Calculated properties

Compound, Space group, Case, Method, Electron affinity [eV]
hexagonal-diamond Ge, P63/mmc, "(11-20) facet, H-capped slab of thickness 8.0 Å", PW91, 3.4